{"formula": "NbRe2S4Se2", "sg": "P3m1", "xc": "DFT (LDA)", "density of states within about 0.2 eV of the Fermi energy [states/eV per atom]": 0.750}
{"formula": "Al₈Pb", "sg": "I4/mmm", "xc": "DFT-PBEsol", "density of states within about 0.2 eV of the Fermi energy [states/eV per atom]": 0.416}
{"formula": "Y₂ZnSb₄", "sg": "P4̄m2", "xc": "SCAN", "density of states within about 0.2 eV of the Fermi energy [states/eV per atom]": 0.328}
{"formula": "InTiPt₆", "sg": "P4/mmm", "case": "on the lattice of CaTiPt6", "xc": "DFT-PBEsol", "density of states within about 0.2 eV of the Fermi energy [states/eV per atom]": 0.547}
{"formula": "ordered InFeS₀.₅Te₁.₅", "sg": "P3m1", "xc": "HLE17", "density of states within about 0.2 eV of the Fermi energy [states/eV per atom]": 0.546, "DOS spin polarization near EF [%]": 1.53, "highest spin moment of any atom [μB]": 3.001}
{"formula": "VReFe₄", "sg": "F4̄3m", "xc": "DFT-PBEsol", "density of states within about 0.2 eV of the Fermi energy [states/eV per atom]": 1.324, "DOS spin polarization near EF [%]": 22.88, "G_VRH [GPa]": 139.6, "E_VRH [GPa]": 359.5, "elastic constant C11 [GPa]": 448.9, "elastic constant C12 [GPa]": 199.4}
{"formula": "CoNiFe6", "sg": "Cmmm", "xc": "DFT (r2SCAN)", "density of states within about 0.2 eV of the Fermi energy [states/eV per atom]": 0.596, "DOS spin polarization near EF [%]": -55.92, "highest spin moment of any atom [μB]": 2.854}
{"formula": "kotulskite (PdTe)", "case": "+2.25% shear strain between [1-100] and [0001]", "xc": "TASK", "density of states within about 0.2 eV of the Fermi energy [states/eV per atom]": 0.482, "average Fermi velocity [10⁵ m/s]": 6.127}
{"formula": "Hf₃IrAu₂Al₃", "sg": "P6̄2m", "case": "at 12 GPa", "xc": "DFT (r2SCAN)", "density of states within about 0.2 eV of the Fermi energy [states/eV per atom]": 0.407}
{"formula": "Ca₂WO₄", "sg": "I4/mmm", "xc": "hybrid DFT (HSE06)", "density of states within about 0.2 eV of the Fermi energy [states/eV per atom]": 0.190}
{"formula": "P2Se", "sg": "P-3m1", "xc": "r²SCAN+rVV10", "density of states within about 0.2 eV of the Fermi energy [states/eV per atom]": 0.074}
{"formula": "URhGa₅", "sg": "P4/mmm", "case": "+2.4% uniaxial strain along [100]", "xc": "hybrid DFT (HSE06)", "density of states within about 0.2 eV of the Fermi energy [states/eV per atom]": 0.408, "strain energy [meV/atom]": 4.214, "σ_uniaxial (tensile > 0) [GPa]": 3.986}